amorphous SiO2 with 4.1 OH groups per square nanometer, reaction O-H* + O-SiMe2Cl* → (O)2SiMe2* + HCl (later ligand exchange; following O-H* + SiMe2Cl2 → O-SiMe2Cl* + HCl; the grafted Si is bonded to one O of the surface), surface cell area 1.45 nm² by transition-state theory on rev-vdW-DF2//r2SCAN+rVV10 (remark: r2SCAN+rVV10 missed its lab check on barriers; one patch of a glass that a learned potential made) → log10 of the rate constant of crossing the barrier in s⁻¹ (100 °C) -5.1, log10 of the rate constant of crossing the barrier in s⁻¹ (200 °C) -1.5, log10 of the rate constant of crossing the barrier in s⁻¹ (300 °C) 0.7, log10 of the rate constant of crossing the barrier in s⁻¹ (400 °C) 2.3